DFT results

According to LAK on r2SCAN geometries, a Ga atom (neighbours O at 1.80, 1.85 and 1.90 Å; nearest metal Zn at 2.87 Å; 3.84 Å from the defect) with the most spin in its sphere at an O vacancy holding one H (charge 0; as H on metal; the missing O was bonded to 1 Ga and 3 Zn; nearest metals Ga at 1.6 Å, Zn at 1.8 Å, Zn at 2.2 Å, Zn at 3.7 Å and Zn at 3.8 Å) in low-density amorphous structure of InGaZnO4 at 4.75 grams per cubic centimetre (remark: a learned potential made the glass; this form is never the stable one in HSE06) has a l = 0 component of the spin population in the atom's PAW augmentation sphere of 0.088 electrons, an atomic p spin population (PAW sphere) of 0.091 electrons and a local d spin magnetization in the PAW sphere of 0.013 electrons.